Computed values

According to MACE-MPA-0 (machine-learned potential), zinc blende indium(III) phosphide has a largest normal-mode wavenumber at the simulation cell's Brillouin-zone center of 312.3 cm⁻¹. According to rVV10, ScSn2SbTe5 (P3m1) has a ΔHf of -0.5 eV per atom. According to r2SCAN, RuIr₃O₈ (Cmmm) (remark: doubtful: it includes the strain energy of another functional's geometry) has a ΔHf of -1.0 eV per atom. At the MACE-MPA-0 (machine-learned potential) level, the neutral nitrogen interstitial (Nᵢ) in rutile ruthenium oxide (supercell of 24 atoms, under ruthenium-rich conditions) shows a ΔEf of 3.3 eV. According to HSE06@PBE, Na₂NbSbO₆ (R3) has a calculated largest gap near EF of 4.493 eV and a calculated occupied-unoccupied gap of 4.493 eV. According to vdW-DF-cx, RbNa₃Mg₄F₁₂ (Im-3m) has an effective mass of electrons of 0.53 m_0. At the r2SCAN+rVV10 level, a (100)-oriented Ga₂Al₃Sb₅ surface (C2) (slab thickness = 14.6 Å) shows an electron affinity of 4.2 eV. At the rev-vdW-DF2 level, a neutral vacancy on the bismuth sublattice (VBi) (site 2 of 3) in ScGeBi₃Te₇ (P3m1) (36-atom simulation cell, with respect to the elemental phases) (remark: doubtful) shows a ΔEf of 1.9 eV. According to PBEsol, a neutral O vacancy in rhombohedral BiAlO3 (R3c) (40-atom cell) has a largest displacement of a host atom of 0.397 Å. According to PBE+D3(BJ), a sheet of Zn2GeP2Cl2 (C2) (2 layers) has a cleavage energy Ecl of 0.5 J m⁻². According to PBE+D4, zinc-blende CdSe (F-43m) has a ΔHf of -0.6 eV per atom. In experiments on CdSe (wurtzite, P63mc), the formation enthalpy is -34.6 kcal/mol (298 K). At the PBEsol level, a (100)-oriented Ti₂PtNiSi₂ surface (Pmn2₁) (slab thickness = 3.7 Å) shows a surface energy per unit area of 2.5 J m⁻². At the PBE level, the (001) surface of SrLaI4 (C2/c) (6.2 Å film) shows an ionization energy of 3.0 eV. At the PBEsol level, Cu2Hf3Zr (Cm) shows an atomic volume of 18 Å³/atom. At the rev-vdW-DF2 level, Fe substituting for Pt in Sn2PtS5Se (P3m1) (1 in 4) shows a calculated occupied-unoccupied gap of 0.000 eV. At the PBEsol level, a neutral O vacancy (site 3 of 6) in W3MoO12 (P4) (32-atom cell) shows a largest displacement of a host atom of 0.532 Å. At the PBEsol level, InGa₅As₂P₄ (P1) shows a ρ of 4.701 g/cm^3, an average nearest-neighbour interatomic distance of 2.383 Å, a cell parameter a of 6.480 Å, a unit-cell parameter b of 6.806 Å, a unit-cell parameter c of 6.814 Å and an average distance from Ga to its 4 nearest neighbors of 2.392 Å. According to PET-OMat-S (machine-learned potential), a (100)-oriented PdNiGe₂ surface (Pmn2₁) (slab thickness = 7.0 Å) has a surface energy per unit area of 1.1 J m⁻². At the PET-OMAD-S (machine-learned potential) level, a (11-20)-oriented wurtzite indium(III) antimonide surface (slab thickness = 6.9 Å) shows a surface energy per unit area of 0.4 J m⁻². According to PBEsol, InGaSbBi (R3m) has a ΔHf of 0.0 eV per atom. According to r2SCAN, neutral aluminum on the copper site (AlCu) in PtCuAl₄ (I422) (24-atom simulation cell, with respect to the elemental phases) has a ΔEf of 0.4 eV. According to SevenNet-l3i5 (machine-learned potential), In₅As₃Sb₂ (Cm) has a Hill-averaged shear modulus GH of 16.92 GPa and a Hill Young's modulus EH of 44.79 GPa. At the PBEsol level, a substitutional lead impurity at the indium site (PbIn) in LaPtIn (P-62m) (dopant: Pb, 16.7%) shows a density of states N(E) averaged over approximately EF ± 0.4 eV of 0.625 states/eV per atom. According to HSE06@PBE, the (11-20) face of NaBiS₂ (sodium bismuth disulfide) (R-3m) (slab thickness = 12.2 Å) has an ionization energy of 5.3 eV.